Simulation summary

crystal & symmetry & theory & remark & result \\
\hline
AsS6Y3 & Cmc2_1, no. 36 & r2SCAN & has imaginary modes & most imaginary phonon frequency -31 cm-1; highest phonon frequency 377 cm-1; highest longitudinal phonon frequency at gamma 375 cm-1 \\
Ca2HfN4Ti & P2/m, no. 10 & r2SCAN & has imaginary modes & most imaginary phonon frequency -231 cm-1; highest phonon frequency 679 cm-1 \\
O2TeV & C2/m, no. 12 & r2SCAN+U & has imaginary modes & most imaginary phonon frequency -106 cm-1 \\
Ba5Si8O21 & C2/c & r2SCAN & has imaginary modes & most imaginary phonon frequency -58 cm-1; highest phonon frequency 1201 cm-1; highest longitudinal phonon frequency at gamma 1201 cm-1 \\
S2SeSn4Te & P2/m, no. 10 & r2SCAN+rVV10 & has imaginary modes & most imaginary phonon frequency -80 cm-1 \\
Sb4SiTe7 & P-3m1, no. 164 & r2SCAN+rVV10 & has imaginary modes & most imaginary phonon frequency -18 cm-1 \\
BaMnSb2 & I4/mmm, no. 139 & r2SCAN+rVV10 & has imaginary modes & most imaginary phonon frequency -132 cm-1 \\
NaEu(CO3)2 & Pmc21 & r2SCAN & has imaginary modes & most imaginary phonon frequency -39 cm-1 \\
As2BaNb2O11 & R-3m, no. 166 & r2SCAN & has imaginary modes & most imaginary phonon frequency -79 cm-1; highest phonon frequency 1044 cm-1; highest longitudinal phonon frequency at gamma 1044 cm-1 \\
InMo4S8 & F-43m & r2SCAN & has imaginary modes & most imaginary phonon frequency -159 cm-1 \\
BaCuLa2O5 & I4/mcm, no. 140 & r2SCAN & has imaginary modes & most imaginary phonon frequency -245 cm-1; highest phonon frequency 638 cm-1 \\
Al3BN4 & Cm, no. 8 & r2SCAN & has imaginary modes & most imaginary phonon frequency -200 cm-1; highest phonon frequency 1021 cm-1; highest longitudinal phonon frequency at gamma 1021 cm-1 \\